DFT results

Hg3P2Cl2 in C2/m was studied in G₀W₀@r2SCAN (with r2SCAN's spin-orbit coupling added), where its calculated minimum direct band gap (G0W0+SOC) equals 2.63 eV and its calculated G0W0+SOC direct–fundamental gap difference equals 0.79 eV.
Within r2SCAN, Sn3AuSb6 in R-3m is found to have a width of the energy window where the principal components of Re ε differ in sign of 0.00 eV, a C* value in CIELAB colour space of 0.00, a L* colour parameter of 95, a CIELAB a* of 0.00, a yellowness (b*) of 0.00 and a plasma energy (minimum over polarisation directions) of 6.33 eV.